formula & space group & method & E$_{form}$ [eV/atom] \\
\hline
monoclinic H$_{8}$Fe$_{3}$P$_{2}$O$_{12}$ & P2$_{1}$/c & r2SCAN+rVV10 & -1.6 \\
Y3ScGeBiTe2 & Pm & optB88-vdW & -1.2 \\
tetragonal AgIn$_{2}$BiSe$_{2}$ & I$\bar{4}$m2 & r2SCAN+SOC & -0.3 \\
orthorhombic MgZn$_{2}$S$_{3}$ & C222 & SevenNet-0+D3(BJ) (machine-learned potential) & -1.1 \\
La4Tl3 & R-3 & DFT-PBEsol & -0.4 \\
orthorhombic YGaSe$_{3}$ & Pnma & MACE-MPA-0+D3(BJ) (machine-learned potential) & -1.2 \\
monoclinic LaFeC$_{2}$ & Cc & DFT-r2SCAN & -0.2 \\
monoclinic ordered HfW$_{0.5}$Mo$_{0.5}$Cr & C2/m & DFT-r2SCAN & 0.0 \\